According to DFT-LDA, Cu2GeMgSe4 (I-4, no. 82) has a strong-absorption onset (α = 10 μm⁻¹) of 1.077 eV, a power reflection coefficient at 589 nm of 26.81 %, a refractive index at 589 nm of 2.800, an extinction coefficient κ (λ = 589 nm) of 0.929, a refractive index at 193 nm of 2.197 and an extinction coefficient κ (λ = 193 nm) of 2.244.
According to PBE0, Ag2HgS4Si (Pmn21, no. 31) (-1.5% biaxial strain in the (001) plane) has a strong-absorption onset (α = 10 μm⁻¹) of 3.628 eV, a power reflection coefficient at 589 nm of 18.19 %, a refractive index at 589 nm of 2.487, an extinction coefficient κ (λ = 589 nm) of 0.000, a refractive index at 193 nm of 2.648 and an extinction coefficient κ (λ = 193 nm) of 1.298.
According to DD-PBE0, Al5As4InP2 (P3m1, no. 156) (-1.5% biaxial strain in the (0001) plane, other dimensions held) has a strong-absorption onset (α = 10 μm⁻¹) of 3.238 eV, a power reflection coefficient at 589 nm of 27.37 %, a refractive index at 589 nm of 3.194, an extinction coefficient κ (λ = 589 nm) of 0.033, a refractive index at 193 nm of 1.727 and an extinction coefficient κ (λ = 193 nm) of 2.918.
At the r2SCAN meta-GGA level, CaZnCdWO6 (R3) (remark: doubtful: two programs disagree under PBEsol) shows a strong-absorption onset (α = 10 μm⁻¹) of 3.491 eV.
According to DFT-LDA, 2H-Te2W (at 2 GPa) has a strong-absorption onset (α = 10 μm⁻¹) of 1.379 eV, a power reflection coefficient at 589 nm of 47.66 %, a refractive index at 589 nm of 4.896, an extinction coefficient κ (λ = 589 nm) of 1.630, a refractive index at 193 nm of 1.623 and an extinction coefficient κ (λ = 193 nm) of 2.148.
According to HSE06 hybrid DFT, B6CaO12Sr2 (R-3, no. 148) (on the lattice of Ba2CaB6O12) has a strong-absorption onset (α = 10 μm⁻¹) of 8.485 eV, a power reflection coefficient at 589 nm of 4.924 %, a refractive index at 589 nm of 1.570, an extinction coefficient κ (λ = 589 nm) of 0.000, a refractive index at 193 nm of 1.728 and an extinction coefficient κ (λ = 193 nm) of 0.000.
At the PBE0 level, CaSiF6 (R-3) (-2% uniaxial strain along [0001]) shows a strong-absorption onset (α = 10 μm⁻¹) of 11.49 eV, a power reflection coefficient at 589 nm of 2.087 %, a refractive index at 589 nm of 1.338, an extinction coefficient κ (λ = 589 nm) of 0.000, a refractive index at 193 nm of 1.377 and an extinction coefficient κ (λ = 193 nm) of 0.000.
According to DFT (PBEsol), O3W (P6322, no. 182) (on the lattice of TeO3) has a strong-absorption onset (α = 10 μm⁻¹) of 2.115 eV, a power reflection coefficient at 589 nm of 37.85 %, a refractive index at 589 nm of 4.150, an extinction coefficient κ (λ = 589 nm) of 0.430, a refractive index at 193 nm of 0.755 and an extinction coefficient κ (λ = 193 nm) of 1.185. In experiments on unstrained O3W (P21/c), the refractive index is 2.3.